Simulation summary

uncovered (0001) surface of beta-phase Si3N4, etch step Br2(g) → Br (on 1 N and 1 Si) + Br (on 1 Si) (Br2 breaking its Br-Br bond), cell area 1.50 nm² | r2SCAN+rVV10 (remark: the surface is metastable, as it has a lower form) | TS bond distance of the Br–Br bond cleaved in the reaction 2.37 Å